Computed values

- TiSnSe4 (P-3m1): DFT-LDA E_f -0.71 eV/atom
- Ba2C (R-3m): PBE+D3(BJ) E_f 0.50 eV/atom
- Li2Be2CTe (P4mm): PET-OMat-S (machine-learned potential) (remark: doubtful: it relaxed to a cell whose proportions differ from the given one's by over 8%) E_f -0.10 eV/atom
- SnZnO2 (P4mm): SevenNet-0+D3(BJ) (machine-learned potential) (remark: doubtful: it relaxed to a cell whose proportions differ from the given one's by over 8%) E_f -1.20 eV/atom
- ScInSe2Te (R3m): DFT (PBE) (remark: doubtful: it includes the strain energy of another functional's geometry) E_f -0.93 eV/atom
- MoSSe (P3m1): DFT-LDA (remark: doubtful: it includes the strain energy of another functional's geometry) E_f -0.90 eV/atom
- BaCaZr2O6 (P4/mmm): r2SCAN meta-GGA E_f -3.55 eV/atom
- Si7C9 (Pmm2): r2SCAN+rVV10 E_f 0.80 eV/atom
- Pt3PdSi4 (Pm): MACE-MPA-0 (machine-learned potential) E_f -0.66 eV/atom
- RbAgAu6S4 (Cm): DFT (PBE) E_f -0.14 eV/atom
- TiPtNi (Imm2): PET-OMat-S (machine-learned potential) E_f -0.69 eV/atom
- Tl4CuCrF8 (P4/mmm): PBE+U E_f -2.18 eV/atom
- Pt5IrGe2Si (Pm): DFT (PBE) E_f -0.37 eV/atom
- Pb2ZrRuO6 (Pmm2): DFT (PBE) E_f -1.70 eV/atom
- SnSSe (P3m1), P3m1 order with 20% unlike pairs: DFT-LDA (remark: doubtful: it includes the strain energy of another functional's geometry) E_f -0.40 eV/atom
- HfTi4NbC6 (P3m1): PET-MAD-S 1.6 (machine-learned potential) E_f -1.00 eV/atom